Computed values

## Ni_2 on TiN(111) whose next N layer is fully replaced by O, most stable three-dimensional or standing geometry
r²SCAN+rVV10 results
remark: an idealized termination
shortest Ni-Ni distance within the cluster: 2.20 Å
shortest distance to a surface O atom: 2.05 Å
net Bader charge on the cluster: 0.76 e
net Hirshfeld spin moment on the cluster: 2.9 μB
adhesion energy against the free cluster frozen in this shape (positive if bound): 2.44 eV